[ωB97M-V/SMD//B3LYP-D4 with no outer waters] aqueous conversion of [Pb(CH2N5)(OH)(H2O)3] (roughly square pyramidal, singlet, ligand bound by 1 ring N) to [Pb(CH2N5)(OH)(H2O)2] (seesaw, singlet, ligand bound by 1 ring N), balanced by liquid water; ligand, in any protonation state: 5-aminotetrazolate (remark: not checked against measurements): standard Gibbs energy change at 25 °C = -8.9 kJ/mol
[ωB97M-V/SMD//B3LYP-D4 with no outer waters] aqueous conversion of [Mg(C4H3O6)(H2O)4]⁻ (octahedral, singlet, ligand bound by 1 alcohol O and 1 alcohol OH, protonated at coordinated alcohol O) to [Mg(C4H3O6)(H2O)3]⁻ (octahedral, singlet, ligand bound by 1 alcohol O, 1 alcohol OH and 1 carboxyl O, protonated at coordinated alcohol O), balanced by liquid water; ligand, in any protonation state: L-tartrate (remark: not checked against measurements): standard Gibbs energy change at 25 °C = -10.0 kJ/mol